Computed values

[PET-OMat-S (machine-learned potential)] Ta-Cu compound TaCu (R-3m, rhombohedral): atomic volume = 15.6 Å³/atom
[MACE-MPA-0 (machine-learned potential)] Ru5Pt (P-6m2): atomic volume = 14.1 Å³/atom